Simulation summary

Compound	Space group	Functional	Result	measured
CsAu2TaTe4	P2	HSE06	theoretical least direct gap 1.93 eV	-
TlScTe2	R-3m	GGA-PBE	theoretical least direct gap 0.51 eV	-
C40 CrSi2	-	r²SCAN	theoretical least direct gap 0.79 eV	smallest direct gap = 0.67 eV (optical absorption)
K2SbAs3Te2	P-1	HSE06	theoretical least direct gap 1.47 eV; theoretical band gap with spin-orbit coupling 1.43 eV	-
In3NbTe4	I-43m	HSE06	theoretical least direct gap 1.47 eV	-
Rb3IrO2	P42/mnm	r²SCAN	theoretical least direct gap 1.82 eV	-
Na2AgBi	Cmme	r2SCAN+rVV10	theoretical least direct gap 0.73 eV	-
LiAg3HfS4	P-43m	HSE06	theoretical least direct gap 2.91 eV; density 4.78 g/cm³	-